Simulation summary

NaBaSF (P4/nmm), +3.6% uniaxial strain along [001], other dimensions held / HSE06+BSE / BSE refractive index at 589 nm 2.123
Ruddlesden-Popper Ba2O4Sn (I4/mmm, tetragonal), -1% uniaxial strain along [110] / HSE06+BSE / BSE refractive index at 589 nm 2.136
MgTiO3 (Pm-3m) / HSE06+BSE / BSE refractive index at 589 nm 2.594 [observed: MgTiO3 (geikielite (hexagonal), R-3): refractive index = 2.19 (mean index)]
AlGa3Mg2O8 (R3m, rhombohedral), -2.25% biaxial strain in the (0001) plane / HSE06+BSE / BSE refractive index at 589 nm 1.915